{"formula": "Si/Ti-terminated TiSi(210) with one Si atom 0.7 Å below the surface replaced by Hf", "case": "b shortest, a longest axis (b < c < a)", "xc": "r2SCAN+rVV10 on rescaled rev-vdW-DF2 geometries", "remark": "the same calculation in rev-vdW-DF2 missed its lab check on pure metals", "Hf-for-Si substitution energy vs. solid hafnium and silicon [eV]": 3.08, "segregation energy ΔE_seg referenced to a like site 5.0 Å beneath the surface (negative values favour this site) [eV]": -0.61}
{"formula": "one Ni adatom at the A step of Ag(111), the step with a square microfacet", "xc": "transition-state theory on PBEsol with r2SCAN+rVV10's prefactor", "remark": "the same calculation in r2SCAN+rVV10 missed its lab check on barriers; functionals disagree on its spin", "hop frequency per pathway along the bottom of the step at 25 °C [s⁻¹]": 1600, "hop frequency per pathway along the bottom of the step at 100 °C [s⁻¹]": 120000, "hop frequency per pathway along the bottom of the step at 250 °C [s⁻¹]": 1.8e+07, "hop frequency per pathway along the bottom of the step at 400 °C [s⁻¹]": 2.8e+08}
{"formula": "an antiparallel bilayer of GaSe-type InS on ZrSe2 in AbC CbbC stacking", "case": "sites lettered from the bottom, anions in capitals, strained to a common lattice", "xc": "r2SCAN+rVV10", "remark": "not checked against measurements", "energy relative to AbC AccA stacking [meV per unit cell]": 79.38, "interlayer gap Δz between the interfacial atomic planes [Å]": 3.714, "out-of-plane potential difference (top minus bottom, in vacuum) [mV]": 86.7}
{"formula": "GaN (gallium mononitride)", "case": "Sc_Ga–V_N, lowest-energy configuration for each charge state", "xc": "hybrid DFT (HSE06)", "remark": "the spin is unsure; not checked against measurements", "formation energy change ΔE_form at the VBM for defect charge -1 and a -1.5% hydrostatic change in cell volume [meV]": 61, "formation energy change ΔE_form at the VBM for defect charge -1 and a +1.5% hydrostatic change in cell volume [meV]": -72, "ΔE_form (-2% biaxial strain, (001) plane, q = -1, E_F at VBM) [meV]": -12, "change in defect formation energy at -1% strain under uniaxial stress along [100] for charge state -1, most favorable orientation, Fermi level at the VBM [meV]": -50, "change in defect formation energy at +1% strain under uniaxial stress along [100] for charge state -1, most favorable orientation, Fermi level at the VBM [meV]": -79}
{"formula": "Si2H6* → SiH3SiH2* + H* on Co/Si-terminated CoSi(100) with 1.9 Cp/nm² preadsorbed", "case": "1.56 nm² surface supercell", "xc": "RPBE//rev-vdW-DF2", "remark": "not checked against measurements; it may split as it lands", "reaction energy relative to isolated adsorbed species, without coadsorbate interactions [eV]": -0.39}
{"formula": "(001)-oriented polar orthorhombic Hf0.5Zr0.5O2 (space group Pca2_1) between short-circuited titanium-terminated TiN(111) electrodes", "case": "8-cation-layer single-domain film, chemically ordered alloy, rock-salt TiN electrodes strained to match it, abrupt interfaces, polarization relative to cubic fluorite, N-enriched top interface (1/2 atom added per outermost cation), polarized toward the bottom electrode", "xc": "spin-polarized r2SCAN+rVV10 on geometries relaxed without spin", "remark": "the same calculation in HSE06 missed its lab check; the film became distorted at an interface", "electron barrier Φ_e at the interface with positive bound polarization charge [eV]": 0.37}
{"formula": "one W adatom on strained Au(111) (ε_xx = ε_yy = +3%)", "xc": "r2SCAN+rVV10", "remark": "not checked against measurements; the adatom is metastable, as it's lower once it enters or rearranges the surface", "E_a for hopping along the fast-diffusion direction [eV]": 0.231, "barrier for replacement of a surface-layer atom by the adatom (exchange process) [eV]": 0.071}
{"formula": "H_i defect in amorphous In-Sn-Zn oxide, cation ratio In:Sn:Zn = 1:1:1", "case": "in charge state +1, bonded as H–O(In)2 with O–In distances 2.15, 2.17 Å, next O 1.93 Å from H", "xc": "DFT (r2SCAN)", "remark": "a learned potential made the glass; this method's wavenumbers just missed their lab check", "O-H stretching mode frequency (harmonic) [cm-1]": 3579, "O–H bond distance [Å]": 0.974, "net Bader charge of H [e]": 0.60}
{"formula": "hydroxylated rutile SnO2(110) (4.7 terminal OH nm⁻², 4.7 bridging OH nm⁻²)", "case": "reaction O-H* + O-SnMe(NMe2)2* → (O)2SnMe(NMe2)* + HNMe2 (later ligand exchange; following O-H* + SnMe(NMe2)3 → O-SnMe(NMe2)2* + HNMe2; the grafted Sn is bonded to one O and one OH of the surface), surface cell area 1.29 nm²", "xc": "RPBE//r2SCAN+rVV10", "remark": "r2SCAN+rVV10 missed its lab check on barriers; other bonds change too; sensitive to the slab's thickness", "E_b,rev referenced to the adsorbed products [eV]": 0.53, "energetic span of the reaction path, desorption included (largest rise from any state to a later one) [eV]": 0.32}
{"formula": "CuI adsorbed on Al-terminated θ-CuAl2(001) precovered with 6.8 CH3 per nm²", "case": "1.46 nm² cell", "xc": "rev-vdW-DF2", "remark": "the surface itself rearranges; the layer rearranges into a higher form than its reference, and a lower one may exist", "minimum Cu-Cu bond length between adsorbate and surface [Å]": 2.35, "nearest-neighbour Cu_ads–Al_surf distance [Å]": 2.58, "Cu–I bond length in the adsorbate [Å]": 2.42}
{"formula": "reaction Al(CH3)(Cp)* → Al(CH3)* + (Cp)* on Al-terminated D023-ZrAl3(110)", "xc": "harmonic transition-state theory on optB88-vdW//rev-vdW-DF2", "remark": "the same calculation in rev-vdW-DF2 missed its lab check on barriers; no saddle, as the path falls straight to the products", "log10(k_rev/s⁻¹) at 300 °C, per site at unit coverages": 10.2}
{"formula": "GaAs (gallium monoarsenide)", "case": "Zr_Ga, neutral charge state with 1 unpaired electron", "xc": "DFT (r2SCAN)", "distance of the zirconium atom from its nominal lattice position [Å]": 0.00}
{"formula": "dissociation of adsorbed Si3H8 into adsorbed SiH3SiH2SiH2 and adsorbed H on the Si-terminated (011) surface of PtSi (b < a < c setting) precovered with 15.8 Si per nm²", "case": "1.58 nm² surface supercell", "xc": "harmonic transition-state theory on r2SCAN+rVV10//rev-vdW-DF2", "remark": "the same calculation in rev-vdW-DF2 missed its lab check on clean surfaces' barriers; the search may have missed a lower arrangement of the layer", "base-10 logarithm of the forward reaction rate constant in s⁻¹ at 200 °C": 4.4, "base-10 logarithm of the forward reaction rate constant in s⁻¹ at 300 °C": 5.6, "base-10 logarithm of the forward reaction rate constant in s⁻¹ at 400 °C": 6.5, "log10 of the reactive sticking coefficient at 300 °C": -6.4}
{"formula": "gaseous BHBr2", "case": "name: dibromoborane", "xc": "binary-encounter-Bethe (BEB) theory on G0W0 levels//ωB97X-D3(BJ)", "remark": "this method missed its lab check", "maximum of the total ionization cross section σ_ion(E) for electron collisions [Å²]": 10.6}
{"formula": "outward migration of oxygen at the Al/Ru-terminated (110) surface of RuAl", "case": "surface coverage of 5.3 O atoms per nm², 4 per supercell, most weakly adsorbed atom going from its most favorable site no deeper than 2.15 Å to its most favorable surface site, the rest left on the surface", "xc": "RPBE + harmonic transition-state theory on rescaled rev-vdW-DF2 geometries and vibrations", "remark": "not checked against measurements", "decadic logarithm of the 200 °C rate coefficient in s⁻¹": 13.0, "decadic logarithm of the 300 °C rate coefficient in s⁻¹": 13.1, "decadic logarithm of the 400 °C rate coefficient in s⁻¹": 13.1}
{"formula": "wurtzite AlN", "sg": "P63mc", "case": "B on Al's site next to Ge on Al's site, charge 0, spin 1/2, about C1 symmetry, nucleus: Al with 4 N at 1.88 to 1.89 Å, 3.18 Å from the atom with the most spin", "xc": "DD-PBE0 on HSE06 geometries", "remark": "this charge is never the stable one", "e²qQ/h of ²⁷Al [MHz]": 1.56, "N↑ − N↓ in the atom's Voronoi cell [electrons]": 0.009}
{"formula": "missing oxygen atom near the interface of o-HfO2(100) on a-SiO2", "case": "d = 5.7 Å from interface 1 into a-SiO2, local coordination 2 × Si", "xc": "hybrid DFT (HSE06)", "remark": "one site in one model", "total spin magnetic moment (q = +1) [Bohr magnetons]": 1, "d_min(Si–Si) across the vacancy, q = +1 [Å]": 4.16, "Hirshfeld spin on the main spin-bearing atom, Si, q = +1 [Bohr magnetons]": 0.66}
{"formula": "Cu_i in amorphous Ta2N", "case": "initially placed in the largest voids and relaxed, averaged over sites", "xc": "RPBE on r2SCAN geometries", "remark": "the same calculation in r2SCAN missed its lab check; a learned potential made the glass; an estimate, as the glass settled further at some sites; single hops understate the barrier to diffusion", "solution energy at the saddle point of the lowest-barrier hop, relative to bulk Cu [eV]": 1.87}
{"formula": "α-cristobalite SiO2(101) with 4.9 single silanols per nm²", "case": "V atom (in ClH2NOV; bonded to O, N and Cl, and to O of the surface) of the adsorbed product of the step O-VOCl2* + NH3 → O-VOCl(NH2)* + HCl (earlier: VOCl3 binds at O-H and loses Cl as HCl), coverage 0.61 per nm²", "xc": "r2SCAN+rVV10", "remark": "the product may have lower forms", "bonded V–O distance [Å]": 1.60, "bonded V–N distance [Å]": 1.80, "bonded V–Cl distance [Å]": 2.16, "V–O bond length to the surface [Å]": 1.75, "height h above the top non-H atom of the adsorbate-free slab [Å]": 1.4}
{"formula": "Ni_i in amorphous Zn2SiO4", "case": "in the 0 charge state, mean over the most stable site of each cell", "xc": "PBEsol on r2SCAN geometries", "remark": "not checked against measurements; a learned potential made the glass; charge or spin leaves the guest in some cells", "E_sol vs. bulk Ni [eV]": 1.55, "solution energy (atomic Ni reference) [eV]": -3.90}
{"formula": "tetragonal ordered AlSb0.5As0.5", "sg": "P-4m2, No. 115", "case": "Li_Al, chemically ordered alloy", "xc": "r2SCAN+rVV10 with HSE06 band edges", "remark": "spin-orbit coupling matters here, and is left out", "transition level ε(-2/-1) measured from the VBM [eV]": 0.83, "transition level ε(-2/-1) measured down from the CBM [eV]": 0.50}
{"formula": "a-In–Ga–Zn–O with cation ratio In:Ga:Zn = 3:2:1", "case": "O atom (bonded to 2 In and 1 Ga; 2.93 Å from the defect) at an O vacancy holding one H (charge -1; as H on metal; the missing O was bonded to 1 In, 1 Ga and 1 Zn; nearest metals In at 1.7 Å, Ga at 1.8 Å, Ga at 2.7 Å, Ga at 3.1 Å and In at 3.7 Å)", "xc": "HSE06 on r2SCAN geometries", "remark": "such values missed their lab check; a learned potential made the glass; metals trap two of the electrons, and in HSE06 such forms are almost never as stable as charge +1; includes a lasting rearrangement of the glass", "nuclear quadrupole coupling constant C_Q of ¹⁷O [MHz]": 4.33}
{"formula": "In-Zn-O in the amorphous phase (In:Zn at. ratio 1:5)", "case": "O atom (neighbours Zn at 1.96 Å (which has 4 O), Zn at 1.98 Å (4 O), Zn at 2.06 Å (5 O), In at 2.23 Å (6 O)), defect-free, melt-quenched sample 3, broadened by 1 eV, energy scale aligned to the experimental peak of ZnO", "xc": "r2SCAN with a full core hole", "remark": "such values missed their lab check; a learned potential made the glass", "O K-edge onset energy (σ = 0.25 Mb) [eV]": 531.86, "centre of gravity of the oxygen K-edge X-ray absorption spectrum over 528–548 eV [eV]": 538.29, "photon energy of the 1st of 2 absorption maxima at the oxygen K edge [eV]": 534.3, "O K-edge absorption peak energy (2nd of 2 peaks) [eV]": 536.6}
{"formula": "Ge(100)-(2×1), with one H on each dimer atom", "case": "band of the umbrella of CH3 bonded to C (mixed with the wag of CH2 bonded to C and N; one mode per cell) at the reacting site after the step Ge-H* + Hf(NEtMe)4 → Ge-NEtMe* + HfH(NEtMe)3, 1.3 nm² cell", "xc": "rev-vdW-DF2", "remark": "the product may have lower forms", "harmonic vibrational frequency [cm-1]": 1348}
{"formula": "SiHCl3 adsorbed on Si-terminated MnP-type RhSi(011) (axes b < a < c) precovered with 7.6 Cl per nm²", "case": "1.58 nm² surface supercell", "xc": "optB88-vdW//rev-vdW-DF2", "remark": "the same calculation in rev-vdW-DF2 missed its lab check on clean surfaces", "adsorption energy E_ads (negative = bound) [eV]": -0.46}
{"formula": "wet-etch step in which HF and H3O⁺ in water jointly break the Ge-O bond of the GeO cluster model Ge(OH)-OGeOH", "case": "3 more waters included explicitly, 1 mol dm⁻³ etchant with its components already associated, proceeds associatively", "xc": "ωB97M-V/SMD//B3LYP-D4", "remark": "this method missed its lab check; no saddle was found, so a constrained structure stands in for it", "electronic energy of the first transition state (Ge-O bond formation) relative to the separated reactants [kJ mol⁻¹]": -48.1}
{"formula": "a-In–Ga–Zn–O with cation ratio In:Ga:Zn = 1:4:1", "case": "O atom (bonded to 1 In, 1 Ga and 1 Zn; 3.69 Å from the defect) at an O vacancy (charge 0; the missing O was bonded to 1 In, 1 Ga and 1 Zn; nearest metals Ga at 1.5 Å, In at 1.8 Å, Zn at 2.5 Å, Ga at 3.3 Å and Ga at 3.5 Å)", "xc": "DFT (r2SCAN)", "remark": "such values missed their lab check; a learned potential made the glass", "nuclear quadrupole coupling constant C_Q of ¹⁷O [MHz]": 5.08, "asymmetry parameter of the nuclear quadrupole interaction": 0.42}
{"formula": "a parallel bilayer of GaS sliding from AbbA BccB to AbbA CaaC stacking", "case": "under a vertical pressure of 2 GPa, sites lettered from the bottom, anions in capitals", "xc": "DFT-LDA", "remark": "not checked against measurements", "single-layer 2D elastic constant C11 [N/m]": 94.0, "single-layer 2D elastic constant C12 [N/m]": 22.5}
{"formula": "γ-polytype InSe (R3m) where Br occupies 2% of the Se sites, dopant density 3.4 × 10²⁰ cm⁻³", "case": "bulk layered compound, periodically repeated neutral dopant, 3-fold In-coordinated site in the top half of its layer along z, undoped r2SCAN+rVV10 lattice parameters, site symmetry 3m, scalar-relativistic", "xc": "LAK on r2SCAN+rVV10 geometries", "remark": "the same calculation in HSE06 missed its lab check; another form is close in energy, and other methods may prefer it", "computed carrier-induced bandgap shift at matched electron density (undoped host, uniform neutralising background) [eV]": 0.000}
{"formula": "antipolar orthorhombic (Pbca) ZrO2 with Gd on 12.5% of the cation sites and compensating vacancies on 3.12% of the O sites", "case": "clamped to the polar phase's (001) plane at -2% biaxial strain, in its own lowest orientation, one quasi-random Zr28Gd4O62 cell", "xc": "r2SCAN+rVV10", "effective coordination number of gadolinium": 6.8, "mean bond length at Gd sites [Å]": 2.318, "effective coordination number of zirconium": 6.6, "mean bond length at Zr sites [Å]": 2.139, "effective coordination number of oxygen": 3.4, "mean bond length at O sites [Å]": 2.151}
{"formula": "4H-SiC(0001) with one Si–OH bond at every outermost Si atom", "case": "loss peak (mostly the O-H stretch of hydrogen-bonded OH bonded to Si) in the infrared difference spectrum (after less before, reacting groups only, field normal to the surface, 20 cm-1 line width) of the step O-H* + HfCl4 → O-HfCl3* + HCl, 1.0 nm² supercell", "xc": "r2SCAN+rVV10", "remark": "not checked against measurements; an idealized termination; the product may have lower forms", "IR intensity loss per cell (equivalent single line of the same peak height) [km/mol]": 120}
{"formula": "adsorbate-free wurtzite-type ZnO(10-10)", "case": "C atom (in C9H17N2Zr; bonded to H, 2 C and Zr; one of 5 alike) of the adsorbed product of the step ZrCp(NMe2)3 → Zr(C5H5)(NMe2)2* + NMe2*, areal coverage of 0.75 per square nanometer", "xc": "HSE06 ΔSCF on r2SCAN+rVV10 geometries", "remark": "not checked against measurements; the product may have lower forms", "C 1s core-level shift (CLS) vs. C bonded to H, 2 C and Zr in gas-phase ZrCp(NMe2)3 [eV]": 0.65}